DFT results

Q: What does LDA give for FeSi [Fm-3m] (remark: not the ground state; doubtful)?
A: The energy relative to the P213 structure is 807.1 meV/atom.